First-principles data

With DFT (r2SCAN), we obtain for LaIn2Bi [P4/mmm] a calculated bandgap energy of 0.00 eV. With DFT (r2SCAN), we obtain for CdRh2O4 [Pnma] a volume of 10.8 Å³/atom.